Calculated properties

optB88-vdW//rev-vdW-DF2 run on ethylcyclopentadienyl (EtCp) adlayer on Ir(100), simulation cell of 1.19 nm² in the surface plane (remark: not checked against measurements; a forced packing, past saturation) finished: mean reaction energy per adsorbate for forming the adlayer from CH₄(g) and H₂(g), at 4.2 nm⁻² = 5.60 eV
HSE06 ΔSCF on r2SCAN geometries run on cubic zinc selenide, Pb_Zn defect, charge 0, atom: Se with 3 Zn at 2.43 Å and 1 Pb at 2.85 Å, 2.9 Å from the defect (remark: such values missed their lab check, which had only other elements) finished: Se 3d binding energy shift with respect to the pristine bulk = -0.42 eV
G0W0@ωB97X-D3(BJ)//ωB97X-D3(BJ) run on gaseous P(iPr)3, name: triisopropylphosphine (remark: not checked against measurements) finished: BE of occupied level 13 (levels counted from the highest, degeneracies grouped) = 20.6 eV, BE of occupied level 14 (levels counted from the highest, degeneracies grouped) = 22.2 eV, BE of occupied level 15 (levels counted from the highest, degeneracies grouped) = 24.6 eV, BE of occupied level 16 (levels counted from the highest, degeneracies grouped) = 25.3 eV
DFT (LDA) run on Sr₄Zr₃O₁₀ in the Ruddlesden-Popper structure, (001)-oriented film under 0% biaxial strain, space group P21/c, axes of the ideal Ruddlesden-Popper cell with a ≤ b (remark: the same calculation in r2SCAN+rVV10 missed its lab check; the Ruddlesden-Popper cell can't hold tilts that may lower it; r2SCAN+rVV10 missed a lab check of how strain shifts anatase's soft mode) finished: soft phonon frequency for polarization along a = 143 cm-1, soft-mode frequency (E ∥ b) = 143 cm-1, c-axis soft-mode frequency = 156 cm-1, fraction of the a-axis ionic permittivity due to the soft mode = 0.19, soft-mode share of the b-axis lattice permittivity = 0.19, soft-mode share of the c-axis lattice permittivity = 0.20
DFT-r2SCAN run on amorphous In-Ga oxide (In:Ga = 1:2), In atom (with a share of the trapped electrons; neighbours O at 2.13, 2.24, 2.25 and 2.31 Å; nearest metal Ga at 2.78 Å; 2.2 Å from the defect) at an O vacancy (charge 0; the missing O was bonded to 3 Ga; nearest metals Ga at 1.5 Å, In at 2.2 Å, Ga at 2.8 Å, Ga at 2.9 Å and Ga at 3.4 Å) (remark: such values missed their lab check, which had only other elements; a learned potential made the glass) finished: indium-115 quadrupolar coupling C_Q = -196 MHz, asymmetry parameter η of the electric field gradient tensor = 0.70
DFT-r2SCAN run on W segregated at the Σ3 (112)[1-10] symmetric tilt grain boundary in fcc Cu, solute in place of a boundary-plane Cu atom, 1 per 0.63 nm² (remark: this method missed its lab check) finished: E_seg vs. substitutional solute in bulk Cu (E_seg < 0: segregation favored) = 0.06 eV
PBE0-D3(BJ) on r2SCAN+rVV10 geometries run on densified amorphous SiO2, reaction Si-O + H2 → Si-H + H-O of one molecule with one Si-O bond, lowest found in a search over such bonds (remark: the same calculation in r2SCAN+rVV10 missed its lab check on reaction energies; the glass is a bond-switching model) finished: reaction energy relative to the gas-phase molecule and the pristine glass (negative = exothermic) = 0.24 eV
harmonic transition-state theory on optB88-vdW//rev-vdW-DF2 run on surface reaction Pt(acac)2(ads) → Pt(CH₃C(O)CHC(CH₂)O)(acac)(ads) + H(ads) on Pt(111), acac: acetylacetonate (remark: the same calculation in rev-vdW-DF2 missed its lab check on barriers) finished: log10 of the forward rate coefficient in s⁻¹ at 200 °C = 4.1, log10 of the forward rate coefficient in s⁻¹ at 300 °C = 5.5, log10 of the forward rate coefficient in s⁻¹ at 400 °C = 6.5, log10 of the reverse reaction rate per site in s⁻¹ at unit coverages and 300 °C = 4.0, reactive sticking coefficient at 300 °C (log10) = 0.0
DD-PBE0 on HSE06 geometries run on 3C-silicon carbide [F-43m, cubic], Zn_Si defect, 3C polytype, charge +1, spin 3/2, about Td symmetry, nucleus: C with 4 Si at 1.89 Å, 2.95 Å from the atom with the most spin, mean of 12 alike finished: ¹³C isotropic hyperfine parameter a_iso = 2.85 MHz, dipolar ¹³C hyperfine coupling constant T (A∥ = a_iso + 2T) = 1.95 MHz, local spin population from Voronoi analysis = 0.052 electrons
LAK on r2SCAN geometries run on In-Ga-Zn oxide (amorphous, 1:4:1 metal atomic ratio), O atom (bonded to 3 Ga; 2.79 Å from the defect) at an O vacancy (charge +2; the missing O was bonded to 1 In and 2 Ga; nearest metals Ga at 2.6 Å, In at 2.6 Å, Ga at 2.8 Å, Ga at 3.0 Å and Ga at 3.2 Å) (remark: such values missed their lab check; a learned potential made the glass) finished: oxygen-17 quadrupolar coupling C_Q = 4.74 MHz
r2SCAN on HSE06 geometries run on β-gallium oxide, Hf_Ga-v_Ga complex, charge 0, spin 1, on the Ga site with 4 O at a mean 1.84 Å and the Ga site with 4 O at a mean 1.84 Å, about C2h symmetry, nucleus: Ga with 6 O at 1.92 to 2.08 Å, 1.98 Å from the atom with the most spin, mean of 4 alike (remark: the isotropic part lacks core polarization; in a test radical the isotropic part was over 25% off the all-electron value) finished: isotropic hf interaction constant a of ⁶⁹Ga = -44.2 MHz, dipolar hyperfine coupling T(⁶⁹Ga) (A∥ = A_iso + 2T) = -0.35 MHz
rev-vdW-DF2 on r2SCAN+rVV10 geometries run on 1T-TiS₂ monolayer, free-standing, with one top-side S point vacancy and one Re atom (remark: the same calculation in r2SCAN+rVV10 missed its lab check) finished: adsorption energy at the most stable site, relative to the isolated atom (positive = bound) = 5.82 eV, penetration transition-state energy vs. free atom = -4.26 eV, lowest-energy-site energy with respect to an adatom on the pristine monolayer = -0.54 eV, transition-state energy of through-layer migration, adatom on the pristine layer as reference = 1.01 eV
rev-vdW-DF2 run on bare Ni(111), ordered monolayer of the carboxylic acid C12H25NO2 (R-COOH → RCOO* + ½ H2, R = 11-aminoundecyl), 5.5 molecules per nm², 2 per cell finished: no. of gauche bonds in tails = 0 per cell, average number of bonds formed with the substrate = 2 per molecule, average distance from the adsorbate's O to the surface Ni atoms it is bonded to = 1.95 angstrom
DFT-r2SCAN run on amorphous indium gallium oxide with an atomic In:Ga ratio of 2:1, Ga atom (bonded to 4 O at 1.80 to 1.89 Å) (the higher in coupling of 2 such), quenched sample no. 6, free of defects (remark: such values missed their lab check; a learned potential made the glass) finished: ⁷¹Ga quadrupolar coupling constant C_Q = 21.4 MHz, asymmetry parameter η of the electric field gradient tensor = 0.28
r2SCAN on HSE06 geometries run on beta-silicon nitride, Si_N-Si_N complex, charge -1, spin 1/2, on the N site with 3 Si at a mean 1.73 Å and the N site with 3 Si at a mean 1.73 Å, about C1 symmetry, nucleus: Si with 3 N at 1.73 Å and 1 Si at 2.19 Å, 3.81 Å from the atom with the most spin (remark: this charge is never the stable one) finished: local spin population from Voronoi analysis = 0.013 electrons
RPBE ΔSCF on r2SCAN+rVV10 geometries run on O-precovered Ru(0001) (0.25 ML, hcp sites, 2×2), Hf atom (bonded to 4 O, and to O of the surface) of intact adsorbed Hf(OtBu)4, adsorbate coverage of 0.57 per nm² (remark: its lab check passed, but had no case like this; its calibration, in a metal, may not carry over; a bond of the surface opens; less sure for a transition metal in a compound) finished: Hf 4f7/2 binding energy (referenced to the Fermi level, calibrated to one measured line) = 15.64 eV
DFT-r2SCAN run on ZrSiO4 [I41/amd], N on O's site next to a vacancy of O, charge +3, atom: Zr with 6 O at 2.04 to 2.32 Å and 1 N at 2.38 Å, 2.4 Å from the defect finished: ground-state Bader charge of Zr = 2.73 e, defect-induced change in the Bader charge on zirconium = -0.02 e
r2SCAN+rVV10 run on WCl₅ adsorbed on fluorinated bixbyite In₂O₃(111) with 3.4 bridging F per nm², 0.56 intact molecules per nm² (remark: partly dissociated, with a bond stretched by over 18%; the gap nearly closes, so it's sensitive to the cell and method; a bond of the surface opens) finished: shortest interfacial Cl-In bond, adsorbate Cl to substrate In = 2.54 angstrom, shortest interfacial W-O bond, adsorbate W to substrate O = 1.75 angstrom, maximum change in W–Cl bond length upon adsorption = 0.549 angstrom
HSE06-D3(BJ)//r2SCAN+rVV10 run on m-HfO₂(-111), clean surface, ligand transfer O* + MoF6 → O-MoF5* + F*, which hands F to a top Hf atom (originally bonded to 6 O), lateral cell area of 1.31 nm² (remark: not checked against measurements; a halogen has also taken the site of a surface O) finished: reaction energy from the separated reactants to the product, at the best site found = -3.91 eV
HSE06-D3(BJ) on r2SCAN+rVV10 geometries run on one neon atom on suspended monolayer 1H-WSe₂ with a single top-side selenium vacancy (remark: r2SCAN+rVV10 missed its lab check on the few such cases measured; bonds of the sheet break open; new bonds form within the sheet; partly strain, at r2SCAN+rVV10's lattice constant) finished: energy at the translocation transition state relative to the isolated gas species and membrane = 7.01 eV, permeation barrier measured from the upper-side physisorbed state = 7.07 eV, activation energy Ea from the in-pore minimum to the highest point of the crossing path = 4.58 eV
transition-state theory on RPBE with r2SCAN+rVV10's prefactor run on individual Co atom on the (0001) surface of Zn (remark: the same calculation in r2SCAN+rVV10 missed its lab check on barriers; the adatom is metastable, as it's lower once it enters or rearranges the surface; functionals disagree on its spin; the prefactor is assumed, and may be tenfold off) finished: atomic exchange rate per path, adatom with surface atom, at 25 °C = 18000 s⁻¹, atomic exchange rate per path, adatom with surface atom, at 100 °C = 800000 s⁻¹, atomic exchange rate per path, adatom with surface atom, at 250 °C = 6.3e+07 s⁻¹, atomic exchange rate per path, adatom with surface atom, at 400 °C = 7e+08 s⁻¹
DFT-r2SCAN run on amorphous gallium zinc oxide with an atomic Ga:Zn ratio of 1:2, Zn atom (bonded to 3 O and 1 H; to 5 O without the defect; 1.72 Å from the defect) at an O vacancy holding one H (charge +1; as H on metal; the missing O was bonded to 1 Ga and 3 Zn; nearest metals Zn at 1.7 Å, Zn at 2.3 Å, Zn at 2.5 Å, Zn at 2.6 Å and Ga at 3.3 Å) (remark: not checked against measurements; a learned potential made the glass; includes a lasting rearrangement of the glass; without the cell's charged background, about 0.2 eV higher per unit of positive charge; with the core hole its sign may differ) finished: initial-state Zn 1s core-level binding energy shift relative to the Zn average in the defect-free film = 0.65 eV, ΔEB(Zn 1s, initial state) with respect to the same site in the defect-free cell = 0.62 eV
DFT-r2SCAN run on GaSb [F-43m], Fe on Ga's site at the Sb core of the 30° Shockley partial, Burgers vector 1/6⟨112⟩, line along ⟨110⟩, glide plane (111), core structure: glide set, with its core atoms paired along the line, one defect per 17.3 Å of line finished: distance between iron and its closest atom in the bulk, charge -1 = 2.61 angstrom, Lowdin charge of Fe, bulk defect in charge state -1 = 0.85 e, local magnetic moment of Fe in the bulk host, charge state -1 (Hirshfeld partitioning) = 3.32 μ_B
HISS run on Ca on Ga's site with added H near the interface of Al2O3 on GaN(0001), distance from interface 1 3.3 Å, within GaN, (0001) Ga-face in contact with Al₂O₃ (remark: one site in one model; involves a charge at which the stack's own anions bond to each other; its depth differs with its charge; the same calculation in HSE06 missed its lab check) finished: defect transition level (+2/0) above EV of GaN = 0.65 eV
binary-encounter-Bethe (BEB) theory on G0W0 levels//ωB97X-D3(BJ) run on gaseous c-C5H10, name: cyclopentane (remark: not checked against measurements) finished: Maxwell-averaged electron ionisation rate coefficient ⟨σv⟩ at Te = 2 eV = 2.2e-16 m³/s, Maxwell-averaged electron ionisation rate coefficient ⟨σv⟩ at Te = 3 eV = 2.2e-15 m³/s, Maxwell-averaged electron ionisation rate coefficient ⟨σv⟩ at Te = 5 eV = 1.7e-14 m³/s, Maxwell-averaged electron ionisation rate coefficient ⟨σv⟩ at Te = 10 eV = 9.4e-14 m³/s
RPBE//rev-vdW-DF2 run on the reaction Cu(hfac)(cod)* → Cu(CF3C(O)CC(CF3)O)(cod)* + H* on Al-terminated θ-CuAl2(001) precovered with 1.6 CH3CH(CH2)CH3 per nm², 1.83 nm² cell, cod: 1,5-cyclooctadiene, hfac: hexafluoroacetylacetonate (remark: the surface itself rearranges; an adsorbed state may be short-lived; it may split as it lands; the layer has a lower arrangement that the search missed; the layer rearranges into a lower form than its reference) finished: activation barrier relative to the adsorbed reactant = 2.02 eV
r2SCAN on HSE06 geometries run on monoclinic zirconia [P2₁/c, monoclinic], Ge_Zr-Sr_Zr complex, charge -1, spin 1/2, about C1 symmetry, nucleus: Sr with 7 O at 2.29 to 2.57 Å, part of the defect, 4.45 Å from the atom with the most spin (remark: this charge is never the stable one; the isotropic part lacks core polarization) finished: isotropic ⁸⁷Sr hyperfine coupling constant = -10.9 MHz, ⁸⁷Sr anisotropic hyperfine coupling b (A∥ = a + 2b) = -2.23 MHz
DFT-r2SCAN run on O vacancy near the interface in Hf₀.₅Zr₀.₅O₂/SiO₂/Si(001), 0.1 Å into the amorphous SiO2 from interface 2, the first interface of SiO2 with Hf0.5Zr0.5O2, at a site bonded to 1 Hf + 1 Si + 1 Zr (remark: one site in one model; shallow levels aren't counted) finished: stable defect charge at EF − EV = 0, with EV that of Si = 2 e, stable charge state at the Si CBM = 0.00 e
TASK on r2SCAN geometries run on C-doped AlAs (F-43m, 3.4×10²⁰ cm⁻³, 1.56% of Al sites substituted), periodic charge-neutral doping, pristine r2SCAN lattice constants, SOC not included (remark: not checked against measurements) finished: calculated centre of gravity of the minority-spin impurity band in the band gap above the top of the valence band = 1.76 eV, calculated bottom of the in-gap minority-spin impurity band, measured from the valence band maximum = 1.50 eV, calculated height of the minority-spin in-gap dopant band top above the VB edge = 1.83 eV, occupied fraction of the minority-spin impurity band in the gap = 4 %, C site-projected character of the minority-spin impurity band (IB) within the bandgap = 25 %, degree of localisation of the minority-spin in-gap impurity band on the atoms neighbouring C = 44 %
HSE06 on r2SCAN+rVV10 geometries run on wurtzite AlN with Mg on 8.33% of the cation sites and Si on 8.33% of the cation sites, (0001) film at +2% biaxial strain, one quasi-random Al40Mg4Si4N48 cell, lowest unconstrained path found for polarization reversal in 48 formula units finished: calculated band gap Eg (at the transition state) = 4.23 eV
ωB97M-V/C-PCM//B3LYP-D4 run on the aqueous cleavage of the Si-N bond of Si(SiH3)2(NH2)-NHSiH3 (a cluster model of silicon-rich nitride) by HF2⁻, 3 further explicit waters, etchant at 1 mol/L, associative path (remark: this method missed its lab check) finished: relative Gibbs energy of intermediate 4 (adduct, 25 °C, separated reactants taken as zero) = 30.2 kJ/mol, Gibbs free energy of the fifth transition state (Si–N bond cleavage) relative to the separated reactants at 25 °C = 30.0 kJ/mol, Gibbs free energy of the product complex relative to the separated reactants at 25 °C = -27.6 kJ/mol
rev-vdW-DF2 run on CH₃ adsorbed on the Ti-precovered Si-terminated C54-TiSi₂(111) surface (17.6 Ti/nm²), simulation cell of 1.36 nm² in the surface plane (remark: the program warned about an electronic state) finished: sum of net atomic Bader charges over the adsorbate = -0.66 e, work function change upon adsorption, ΔΦ = -0.03 eV, largest harmonic frequency of the adsorbed species = 2901 cm-1